First-principles data

crystal & symmetry & system & functional & result \\
\hline
ordered Ga$_{0.2}$Sc$_{0.8}$N & R-3m, No. 166 & - & DFT-PBEsol & ΔE$_{f}$ -1.70 eV per atom \\
CuMg$_{4}$Se$_{5}$ & I4/mmm, No. 139 & ε$_{biax}$ = +0.75% in the (001) plane & PET-OMat-S (machine-learned potential) & total energy per atom referenced to zero strain 0.903 meV per atom; average in-plane stress (σ$_{xx}$ + σ$_{yy}$)/2 (tensile > 0) 0.942 GPa \\
Cu$_{6}$SbSn & Pmm2, No. 25 & - & DFT-PBE & lattice parameter along the a axis 4.333 angstrom; b-axis length 5.575 angstrom; cell length c 4.920 angstrom; theoretical density 8.688 g/cc; average distance from each atom to its closest neighbor 2.652 angstrom; minimum first-shell distance around Cu 2.609 angstrom \\
NbSSe & - & 2D sheet, both in-plane lattice constants changed by -3% & DFT (LDA) & electronic DOS in a window of about ±0.2 eV centered on the Fermi energy 0.879 states/eV per atom; total energy per atom referenced to zero strain 27.37 meV per atom; average in-plane stress σ$_{2D}$ (+ tensile, − compressive) -4.640 N/m \\